Formula & System & Theory & Remark & O 1s BE shift vs. mean O BE of the defect-free film [eV] \\
\hline
a-InGaZnO$_{4}$ model prepared by cooling at 3 K/ps & O atom (neighbours Ga at 1.82 Å (which has 4 O), In at 2.14 Å (6 O), In at 2.22 Å (5 O), In at 2.62 Å (5 O); 2.41 Å from the defect) at an O vacancy holding one H (charge +1; as H on metal; the missing O was bonded to 2 In and 1 Ga; nearest metals Ga at 1.8 Å, In at 2.0 Å, In at 2.4 Å, Zn at 3.2 Å and Zn at 3.3 Å) & LAK ΔSCF on r²SCAN geometries & not checked against measurements; a learned potential made the glass; without the cell's charged background, about 0.2 eV higher per unit of positive charge & 0.38 \\